Simulation summary

LAK predicts that CaNiCu2 [R3m] has a DOS near E<sub>F</sub> (about ±0.2 eV) of 0.425 states/eV per atom and an average Fermi velocity of 5.871 10⁵ m/s.